DFT results

| formula | case | method | remark | E(pre-reaction complex) − E(empty glass) − E(free molecule) [eV] |
|---|---|---|---|---|
| amorphous SiCN:H with a hydrogen content of 39 at.% (simulation cell Si$_{36}$N$_{22}$C$_{28}$H$_{54}$) | reaction Si-C + CH3OH → Si-OCH3 + H-C of one molecule with one Si-C bond, at one 1.9 Å bond picked as typical, with the attacked Si bonded to 1 N and 3 C, and the leaving C to 1 H and 3 Si at angles of 104°, 110° and 121° to the bond | PBE0-D3(BJ) on r2SCAN+rVV10 geometries | not checked against measurements; the glass is a bond-switching model | -0.53 |
| hydrogenated amorphous silicon carbide (a-SiC:H, 42 at.% H, Si$_{40}$C$_{44}$H$_{60}$ cell) | reaction Si-C + HF → Si-F + H-C of one molecule with one Si-C bond, at one 1.89 Å bond picked as typical, with the attacked Si bonded to 4 C, and the leaving C to 2 H and 2 Si at angles of 105°, 107° and 115° to the bond | rev-vdW-DF2 on r2SCAN+rVV10 geometries | not checked against measurements; the glass is a bond-switching model | -0.24 |
| borophosphosilicate glass (BPSG) with 3 B and 2 P atoms per 14 Si atoms (Si$_{28}$B$_{6}$P$_{4}$O$_{75}$ cell) | reaction P=O + NH3 → P(NH2)-OH of one molecule with one P=O bond, at one 1.45 Å bond picked as typical, with the attacked P bonded to O at 1.45, O at 1.56, O at 1.57 and O at 1.58 Å, and the double bond's O to 1 P | r2SCAN+rVV10 | not checked against measurements; the glass is a bond-switching model | -0.42 |
| hydrogenated amorphous silicon carbonitride (SiCN:H) with 21% H (modelled as Si46N32C26H28) | reaction Si-N + H2O → Si-OH + H-N of one molecule with one Si-N bond, at one 1.79 Å bond picked as typical, with the attacked Si bonded to 4 N, and the leaving N to 3 Si at angles of 115° and 124° to the bond | rev-vdW-DF2 on r2SCAN+rVV10 geometries | not checked against measurements; the glass is a bond-switching model; other bonds change too; this glass's gap and easiest reactions may be those of defects | 0.46 |